{"compound": "strontium-doped wurtzite Zn0.67Mg0.33O (16.7% of cation sites)", "system": "fully relaxed, single Zn24Mg16Sr8O48 SQS, single domain", "method": "hybrid DFT (HSE06)", "remark": "not checked against measurements", "piezoelectric modulus e33 [C m⁻²]": 1.48, "piezoelectric modulus e31 [C m⁻²]": -0.46, "piezoelectric modulus e15 [C m⁻²]": -0.46, "e31,f [C m⁻²]": -1.29}
{"compound": "zircon-type hafnium orthosilicate", "system": "N-for-O substitution next to a N-for-O substitution, charge +1, spin 1/2, about C1 symmetry, nucleus: Hf with 6 O at 2.04 to 2.40 Å and 2 N at 2.14 to 2.25 Å, 2.14 Å from the atom with the most spin", "method": "PBEsol on HSE06 geometries", "remark": "a lower, rearranged state exists; the isotropic part lacks core polarization", "isotropic hyperfine coupling constant of ¹⁷⁷Hf [MHz]": -10.3, "axial part (A∥ − A_iso)/2 of the ¹⁷⁷Hf hyperfine tensor [MHz]": 2.78}
{"compound": "Si(100)-(2×1), with one H on each dimer atom, then modified (H replaced by I: 3.4 per nm²)", "system": "recoil ejection of SiI from the surface, kick along the outward normal to the group SiI as a whole, which has 3 Si-Si bonds to the surface and whose Si lies 2.27 Å below the highest atom, 1.18 nm² cell at 0 K", "method": "r2SCAN molecular dynamics", "remark": "not checked against measurements", "residual outward Ek of escaped Si (est., E_recoil = 31.27 eV) [eV]": 0.38}
{"compound": "reconstructed OH-terminated amorphous InGaZnO4 after addition of HCl at 6.9 per nm²", "system": "recoil ejection of ZnCl2 from the surface, center-of-mass impulse on ZnCl2 along the outward normal, with its Zn atom 2.13 Å below the highest atom and 2 Zn-Cl bonds to the substrate, cell area 1.16 nm², T = 0 K", "method": "r2SCAN molecular dynamics", "remark": "not checked against measurements; may be off, as the trajectory didn't conserve energy well; a learned potential made the glass", "estimated kinetic energy of outward center-of-mass motion of escaped ZnCl2 for a recoil of 2.843 eV [eV]": 0.15}
{"compound": "theta-aluminium oxide", "system": "H at an interstitial site, spin-polarized, total moment 0 μB at charge state +1 and 1 μB at charge state 0", "method": "HISS", "remark": "one charge is never the lowest (negative U); this method missed its lab check", "trap level Et − Ev (+1/0) [eV]": 6.21, "trap depth Ec − Et (+1/0) [eV]": 1.63}
{"compound": "β-gallia", "system": "Li-for-Ga substitution next to a Si-for-Ga substitution, charge +1, at a 4-fold site of Ga, C1 symmetry, atom: the defect's Si, with 4 O as neighbours", "method": "DFT (r2SCAN)", "Einstein frequency along the stiffest axis (all other atoms fixed) [1/cm]": 693, "single-atom vibrational frequency along the axis of intermediate stiffness with all other atoms frozen [1/cm]": 610, "lowest principal Einstein frequency of the atom with the rest of the lattice held fixed [1/cm]": 589}
{"compound": "CH3 adsorbed on Si-terminated NiSi2(111) precovered with 1.7 PF3 per nm²", "system": "1.15 nm² cell", "method": "r2SCAN+rVV10//rev-vdW-DF2", "remark": "the same calculation in rev-vdW-DF2 missed its lab check on clean surfaces; an adsorbed state may be short-lived", "adsorption energy (negative values indicate binding) [eV]": -2.71, "ΔΔE_ads vs. clean surface (positive = weaker binding) [eV]": -0.01}
{"compound": "cluster of 2 W atoms on a 4H-SiC(0001) surface whose top-layer Si atoms are each terminated by a single H", "system": "minimum-energy geometry found, adsorbate–surface reaction allowed", "method": "r2SCAN+rVV10", "remark": "it reacts with the surface, and a lower structure may well be missing", "net atomic charge summed over the cluster, Bader method [e]": 1.46}
{"compound": "quartz-type germanium oxide", "system": "Y-for-Ge substitution next to a vacant O site, charge 0, spin 1/2, about C1 symmetry, nucleus: O with 2 Ge at 1.75 to 1.77 Å, 1.77 Å from the atom with the most spin", "method": "DD-PBE0 on HSE06 geometries", "remark": "this charge is never the stable one", "isotropic ¹⁷O hyperfine constant A_iso [MHz]": -22.9, "¹⁷O anisotropic HFCC A_aniso (A∥ = A_iso + 2A_aniso) [MHz]": -15.5, "¹⁷O nuclear quadrupole coupling e²Qq/h [MHz]": -6.49, "spin density integrated over the atom's Voronoi cell [electrons]": 0.083}
{"compound": "Mo/o-Hf0.5Zr0.5O2/Mo stack in short circuit ((001)-oriented Pca2_1 film, (110)-oriented metal)", "system": "8 cation layers thick, ordered alloy, bcc Mo strained to match the film, abrupt interfaces, single domain, polarization referenced to cubic fluorite", "method": "r2SCAN+rVV10", "remark": "not checked against measurements", "internal electric field along the film normal (positive along the polarization) [MV/cm]": -0.4}
{"compound": "a-InGaO (In:Ga = 1:5)", "system": "hydroxyl's O at interstitial H (charge +1)", "method": "LAK with a full core hole on r2SCAN geometries", "remark": "such values missed their lab check; a learned potential made the glass; some sites include a lasting rearrangement of the glass", "average shift in the center of gravity of the O K-edge absorption spectrum relative to the same atom without the defect (32 sites) [eV]": 0.96, "ΔE_centroid (O K-edge XAS, same atom with defect minus without, min over 32 sites) [eV]": 0.57, "ΔE_centroid (O K-edge XAS, same atom with defect minus without, max over 32 sites) [eV]": 1.53, "1σ spread in the O K-edge centroid shift across 32 sites [eV]": 0.24, "per-atom defect-induced shift of the O K-edge centroid, averaged over the 14 O sites coordinated by 2 Ga [eV]": 1.00, "5-site average of the K-edge NEXAFS centroid shift for O bonded to 2 In and 1 Ga, with respect to the same atom in the defect-free cell [eV]": 0.89}
{"compound": "Al2SbAs", "space_group": "P-4m2", "system": "interstitial W, an ordered alloy", "method": "r2SCAN+rVV10", "remark": "the spin is unsure; a lower state may be missing", "number of unpaired electrons in the +2 charge state": 2, "number of unpaired electrons in the +1 charge state": 1, "number of unpaired electrons in the 0 charge state": 0.0, "W local moment for q = +2 (PAW sphere) [μ_B]": 1.38, "W local moment for q = +1 (PAW sphere) [μ_B]": 0.71}
{"compound": "hydroxylated m-ZrO2(-111) with 4.5 bridging OH per nm²", "system": "reaction O-H* + AlEt3 → O-AlEt2* + C2H6 (first ligand exchange), 1.33 nm² supercell", "method": "r2SCAN+rVV10", "remark": "charges from the smooth valence density", "AIM charge of the reacting O atom in the transition structure [e]": -1.44, "AIM charge of the reacting H atom in the transition structure [e]": 0.56, "AIM charge of the reacting Al atom in the transition structure [e]": 2.37, "AIM charge of the reacting C atom in the transition structure [e]": -0.47}
{"compound": "amorphous Co65W35", "system": "melt-quenched, begun with parallel moments", "method": "LDA on PBEsol geometries", "remark": "not fully relaxed; a learned potential made the glass", "density of states at the Fermi level [states/(eV atom)]": 1.2}
{"compound": "SiO2 layer on the 4H-SiC(1-100) surface", "system": "Si atom (bonded to 4 O at 1.58 to 1.81 Å; 3.9 Å from the defect's centre; 3.0 Å into the amorphous SiO2 from the interface) at an O vacancy (charge +1; spin moment 1 μB; 4.6 Å into the amorphous SiO2 from the interface) in a stack", "method": "PBEsol ΔSCF on HSE06 geometries", "remark": "atoms' shifts narrowly missed their lab check; one small model of the interface; atoms move off their sites; the frozen core made Si's shifts 12% too large in test molecules", "final-state contribution to the Si 2p core-level shift relative to the same atom without the defect [eV]": -0.21}
{"compound": "copper", "space_group": "Fm-3m", "system": "random substitution of copper by hafnium, c = 2.9/100 per lattice site", "method": "DFT-PBEsol", "shortest Hf–Hf distance [Å]": 2.85, "closest Hf···Cu contact [Å]": 2.51, "shortest Cu–Cu distance [Å]": 2.42}
{"compound": "clean (-111)-oriented monoclinic HfO2 surface", "system": "C atom (in C6H4N3; bonded to N and 2 C; one of 2 alike) of reacted benzotriazole (split into C6H4N3 (on Hf) and H (on O)), 0.76 nm⁻² coverage", "method": "r2SCAN+rVV10", "remark": "other products may be lower", "d_C-N [Å]": 1.36, "d_min(C–C) [Å]": 1.40, "longest C–C bond length [Å]": 1.41, "vertical offset Δz from the highest non-H atom of the pre-adsorption surface [Å]": 2.6}
{"compound": "monoclinic HfO2(001) between TaN(001) electrodes", "system": "Hf atom (bonded to 4 O at 1.94 to 2.16 Å and 1 N at 2.02 Å; 2.0 Å from the defect's centre; 2.9 Å into the monoclinic HfO2(001) from the electrode's outer plane) at an O vacancy (2.0 Å into the monoclinic HfO2(001) from the electrode's outer plane) in a stack", "method": "r2SCAN ΔSCF", "remark": "atoms' shifts narrowly missed their lab check; one small model of the interface; the stack has a lower, rebuilt form; atoms move off their sites; a final state screened by an electron from the metal, up to 1 eV under the poorly screened one; the oxide's binding energies are probably too high", "Hf 4f binding energy relative to gas-phase HfF4 (solid referenced to the Fermi level, gas to the vacuum level) [eV]": -8.95}
{"compound": "a-SiO2 with 4.1 F/nm²", "system": "ligand transfer F* + Al(C2H5)3 → C2H5* + AlF(C2H5)2, which hands C2H5 to a top Si atom (originally bonded to 3 O and 1 F), 1.45 nm² surface cell", "method": "transition-state theory on HSE06-D3(BJ)//r2SCAN+rVV10", "remark": "r2SCAN+rVV10 missed its lab check on barriers; a higher saddle may lie on the way; one patch of a glass that a learned potential made; the surface is metastable, as it has a lower form", "log10 of the unimolecular rate constant in s⁻¹ at 150 °C, adsorbed state to transition state": 0.5, "log10 of the unimolecular rate constant in s⁻¹ at 250 °C, adsorbed state to transition state": 2.7, "log10 of the unimolecular rate constant in s⁻¹ at 350 °C, adsorbed state to transition state": 4.2}
{"compound": "Al(CH3)2Cl adsorbed on Al-terminated RuAl(100) precovered with 14.9 Al per nm²", "system": "1.07 nm² cell", "method": "r2SCAN+rVV10//rev-vdW-DF2", "remark": "the same calculation in rev-vdW-DF2 missed its lab check on clean surfaces; the layer is metastable", "adsorption energy (negative values indicate binding) [eV]": -1.40, "ΔΔE_ads vs. clean surface (positive = weaker binding) [eV]": 0.55}
{"compound": "one helium atom introduced into the amorphous Ta36Si14N50 structure", "system": "without quantum tunnelling, averaged across cells", "method": "r2SCAN + harmonic transition-state theory", "remark": "not checked against measurements; a cell of the glass isn't fully settled; the settled glass's own saddles weren't calculated, which makes the barrier unsure; the glass itself settled at a site, which makes this unsure; a most stable site has a host atom moved to another place, and a lower one may have been missed; for H in metallic glasses such barriers are mostly above the measured ones; a learned potential made the glass; may be off by several orders of magnitude", "log₁₀[D(25 °C)/(m²/s)]": -51.3, "log₁₀[D(100 °C)/(m²/s)]": -42.3, "log₁₀[D(400 °C)/(m²/s)]": -26.4}
{"compound": "a-GaZnO (Ga:Zn = 5:1)", "system": "O atom (neighbours Ga at 1.81 Å (which has 4 O), Ga at 1.88 Å (4 O), Ga at 1.88 Å (5 O)), pristine, quenched model 5", "method": "r2SCAN ΔSCF", "remark": "not checked against measurements; a learned potential made the glass", "O 1s XPS binding energy shift vs. the mean over O atoms in the defect-free film [eV]": 0.17}
{"compound": "Ar-doped Σ7 (321)[-111] symmetric tilt grain boundary in bcc Mo", "system": "1 solute atom per 0.93 nm²", "method": "DFT-PBEsol", "remark": "only its sign in r2SCAN was checked against measurements", "ΔW_sep per solute atom (Rice-Wang), solute at the most stable site of either fracture surface, negative for embrittlement [eV]": -6.11}
{"compound": "gas-phase ligand exchange Rh(cod)Cp + Al(CH3)3 → Rh(CH3)(cod) + Al(CH3)2Cp", "system": "cod: 1,5-cyclooctadiene", "method": "ωB97X-D3(BJ)", "molar reaction entropy ΔrS at T = 298 K and p = 1 bar [J/(mol K)]": 15.4}
{"compound": "the first transition state in the aqueous cleavage of the Y-O bond of Y(OH)F(H2O)-OY(OH)2(H2O) (a cluster model of Y2O3) by H3PO4", "system": "3 further explicit waters, etchant at 1 mol/L, a path on which the metal first binds the new group; at this point: Y-O forms", "method": "ωB97M-V/SMD//B3LYP-D4", "Y-O WBO (bond being formed)": 0.11}
{"compound": "MgF2(110)", "system": "reaction Mg* + 2 F* + 2 CH3COOH(g) → Mg vacancy + Mg(CH3COO)2(g) + 2 HF(g) at a top Mg atom (originally bonded to 5 F), 1.58 nm² cell", "method": "ωB97M-V//r2SCAN+rVV10", "remark": "r2SCAN+rVV10 missed its lab check on which materials etch", "overall reaction energy per atom removed [eV]": 5.06}
{"compound": "oxygen vacancy near the Al2O3/Ge(001) interface", "system": "6.0 Å into the amorphous Al2O3 from interface 1, the upper (001) face of Ge against Al2O3, total charge +1, reaction: H in the O vacancy → the vacancy + H on a nearby anion", "method": "hybrid DFT (HSE06)", "remark": "one path at one site in one model; a route with other bond changes is lower; an end point may not be fully relaxed; more than one step, with one saddle converged; the path dips below its start; not checked against measurements", "forward energy barrier [eV]": 2.54}
{"compound": "wurtzite gallium(III) nitride", "space_group": "P6_3mc", "system": "Na at an interstitial site, defects of charge +1, no scattering by free electrons or holes, mean over crystal directions", "method": "PBEsol (partly with r2SCAN force constants) + T-matrix and Boltzmann transport", "remark": "the same calculation in r2SCAN missed its lab check on dopants that give free carriers; the defect's scattering is probably a little low", "phonon thermal conductivity at 300 K and a defect density of 1 × 10¹⁷ cm⁻³ [W m⁻¹ K⁻¹]": 224, "kL (300 K, defect conc. 1e18 cm⁻³) [W m⁻¹ K⁻¹]": 221, "κph (T = 300 K, n_def = 1 × 10¹⁹ cm⁻³) [W m⁻¹ K⁻¹]": 200, "lattice thermal conductivity at 300 K for a defect concentration of 1 × 10²⁰ cm⁻³ [W m⁻¹ K⁻¹]": 135, "phonon heat conductivity for 1 × 10²¹ defects per cubic centimeter at 300 K [W m⁻¹ K⁻¹]": 66.3}
{"compound": "a-InZnO (In:Zn = 2:1)", "system": "O atom (neighbours In at 2.10 Å (which has 4 O), In at 2.11 Å (5 O), In at 2.17 Å (5 O); 1.89 Å from the defect) at an O vacancy (charge +2; the missing O was bonded to 2 In and 1 Zn; nearest metals In at 2.4 Å, Zn at 2.6 Å, In at 2.8 Å, In at 3.0 Å and In at 3.1 Å)", "method": "LAK with a full core hole on r2SCAN geometries", "remark": "such values missed their lab check; a learned potential made the glass", "O K-edge absorption onset shift relative to the same atom without the defect [eV]": -0.34, "centre-of-gravity shift of the O K-edge absorption spectrum with respect to the same atom in the defect-free cell [eV]": 0.02}
{"compound": "reactant complex of the gas-phase protolysis Nb((CH3)3CN)(N(CH3)2)3 + N2H4 → Nb((CH3)3CN)(N(CH3)2)2(NH2NH) + HN(CH3)2", "system": "singlet state", "method": "ωB97X-D3(BJ)", "scissile Nb–N bond distance [Å]": 2.03, "Mayer bond order (MBO) of the Nb–N bond cleaved during the reaction": 0.77, "scissile H–N bond distance [Å]": 1.02, "Mayer bond order (MBO) of the H–N bond cleaved during the reaction": 0.97, "d(Nb–N) for the bond formed by the reaction [Å]": 2.48, "MBO of the Nb–N bond that forms in the reaction": 0.35}
{"compound": "a-InGaO (In:Ga = 1:2)", "system": "24 In atoms, pristine, quenched model 3", "method": "r2SCAN with semicore states", "remark": "such values missed their lab check, which had only other elements; a learned potential made the glass", "avg. ¹¹⁵In QCC magnitude (C_Q, all sites) [MHz]": 243, "average absolute nuclear quadrupole coupling constant (C_Q) of ¹¹⁵In for the 9 sites with 5-fold oxygen coordination [MHz]": 246, "average absolute nuclear quadrupole coupling constant (C_Q) of ¹¹⁵In for the 14 sites with 6-fold oxygen coordination [MHz]": 251}
{"compound": "gaseous SnH2(thf)", "system": "name: dihydrido(tetrahydrofuran)tin", "method": "binary-encounter-Bethe (BEB) theory on Hartree-Fock orbitals with an ωB97M-V threshold", "remark": "this method missed its lab check", "maximum total ionisation cross section by electron impact [Å²]": 16.3}